Simulation summary

We ran LDA on Sc2Ge2Se5 (P-3m1) and found that its hole mass (harmonic mean over directions) is 0.654 m_e.
We ran WC on Na2La2Ti3O10 (I4/mmm) (at 4 GPa) (remark: doubtful) and found that its hole mass (harmonic mean over directions) is 1.512 m_e.
When cubic perovskite CsCdF3 (+3% isotropic strain within the (111) plane) is calculated with PBE (remark: doubtful), the hole mass (harmonic mean over directions) is 1.183 m_e.
When ordered PbZr0.5Ti0.5O3 (Pmm2) (+1% (001) biaxial strain, out-of-plane dimension fixed) is calculated with r2SCAN (remark: doubtful), the hole mass (harmonic mean over directions) is 0.585 m_e.
When rock-salt LiBr (Fm-3m) (at 0.5 GPa) is calculated with PBE, the hole mass (harmonic mean over directions) is 1.080 m_e.
We ran r2SCAN on ScCu2InO4 (C2/m) (-0.75% uniaxial strain along [001]) (remark: doubtful) and found that its hole mass (harmonic mean over directions) is 3.514 m_e.
When ordered Cs0.5Li1.5S (P-3m1) is calculated with r²SCAN+SOC, the hole mass (harmonic mean over directions) is 2.701 m_e.
When Pb4GeSe3Te2 (Cm) is calculated with PBE, the hole mass (harmonic mean over directions) is 0.211 m_e, the shear modulus (Hill average) is 10.54 GPa, the Young's modulus (Hill average) is 28.44 GPa, the Poisson's ratio (Hill average) is 0.349 and the longitudinal speed of sound in a polycrystal is 2.478 km/s.
When ordered Na0.5Li0.5Se (P3m1) is calculated with r2SCAN, the hole mass (harmonic mean over directions) is 1.651 m_e.
When ordered W0.25Mo0.75S2 (Pmm2) (-1% isotropic strain within the (010) plane) is calculated with PBE+D3(BJ), the hole mass (harmonic mean over directions) is 0.752 m_e, the energy relative to the unstrained cell is 3.488 meV/atom and the mean in-plane stress, positive in tension is -3.021 GPa.
When TiWO5 (I4mm) is calculated with r2SCAN (remark: doubtful), the hole mass (harmonic mean over directions) is 1.442 m_e.
When Ca2ZrSnO6 (Pmm2) is calculated with revPBE (remark: doubtful), the hole mass (harmonic mean over directions) is 1.649 m_e.
When MnZrO3 (R3c) is calculated with PBE (remark: doubtful), the hole mass (harmonic mean over directions) is 6.731 m_e.
When KLaHf2O6 (Fm-3m) is calculated with AM05 (remark: doubtful), the hole mass (harmonic mean over directions) is 1.370 m_e.
When BaSnHf2O6 (Amm2) is calculated with PBE (remark: doubtful), the hole mass (harmonic mean over directions) is 3.181 m_e.
When ordered GeSe0.375Te0.625 (Cm) is calculated with rev-vdW-DF2 (remark: doubtful: the gap is so narrow that the bands may be inverted), the hole mass (harmonic mean over directions) is 0.298 m_e.
When clinoenstatite (MgSiO3) is calculated with PBEsol (remark: doubtful), the hole mass (harmonic mean over directions) is 5.778 m_e.
When ZnAl2O4 spinel (+2.4% isotropic strain within the (001) plane) is calculated with LDA (remark: doubtful), the hole mass (harmonic mean over directions) is 1.299 m_e.
When GaB5N4P2 (Amm2) is calculated with PBE+D3(BJ) (remark: doubtful: the gap is so narrow that the bands may be inverted), the hole mass (harmonic mean over directions) is 0.516 m_e.
When AgTaO3 (Pm-3m) (+4.5% isotropic strain within the (001) plane) is calculated with PBEsol, the hole mass (harmonic mean over directions) is 1.558 m_e, the energy relative to the unstrained cell is 68.64 meV/atom and the mean in-plane stress, positive in tension is 18.06 GPa.
When ordered Al1.5Ga0.5O3 (Cm) (-4.5% (010) biaxial strain, out-of-plane dimension fixed) is calculated with r2SCAN (remark: doubtful), the hole mass (harmonic mean over directions) is 3.201 m_e.
We ran r2SCAN on t-HfO2 (+4.5% (001) biaxial strain, out-of-plane dimension fixed) (remark: doubtful) and found that its hole mass (harmonic mean over directions) is 1.372 m_e.
When NaAg2PS4 (I-42m) is calculated with LDA, the hole mass (harmonic mean over directions) is 0.611 m_e.
When H2CdGeO4 (Pm) (-0.5% isotropic strain within the (001) plane) is calculated with PBEsol, the hole mass (harmonic mean over directions) is 1.493 m_e.
We ran PBEsol on ScAsO4 (I-4) (on the lattice of ScPO4) (remark: doubtful) and found that its hole mass (harmonic mean over directions) is 3.562 m_e.
We ran PBEsol on ZrGeO4 (Pmn21) (at the lattice parameters of TiGeO4) and found that its hole mass (harmonic mean over directions) is 3.129 m_e.
When CrSi2 (P6422) is calculated with PBEsol, the hole mass (harmonic mean over directions) is 1.052 m_e. In the lab, it shows a hole mass of 3.2 m_e (C40, density-of-states).
We ran r2SCAN on ordered SrHf0.5Zr0.5O3 (Pmm2) (at the lattice parameters of Sr2HfTiO6) (remark: doubtful) and found that its hole mass (harmonic mean over directions) is 1.207 m_e.
We ran PBEsol+D3(BJ) on Rb4Si2GeCS2 (Cm) (under uniaxial strain of +2.4% in the [100] direction, other dimensions fixed) (remark: doubtful) and found that its hole mass (harmonic mean over directions) is 1.714 m_e.
When ordered PbS0.2Te0.8 (I4/mmm) (at 0.5 GPa) is calculated with SCAN, the hole mass (harmonic mean over directions) is 0.122 m_e.
When La3YO6 (Cm) is calculated with PBEsol (remark: doubtful), the hole mass (harmonic mean over directions) is 2.181 m_e.
We ran r²SCAN+D3(BJ) on antifluorite Li2Se and found that its hole mass (harmonic mean over directions) is 0.604 m_e, its shear modulus (Hill average) is 29.30 GPa, its Young's modulus (Hill average) is 69.50 GPa, its elastic constant C11 is 72.07 GPa and its elastic constant C12 is 19.32 GPa.